HLE16 predicts that monoclinic C10H8N6 in P21 (at a pressure of 0.5 GPa) (remark: doubtful) has an electron effective mass m* of 8.40 mₑ. HISS predicts that triclinic C12H16Cl4N2O6Pt in P-1 has a computed smallest valence-to-conduction band gap at the same k-point of 3.180 eV.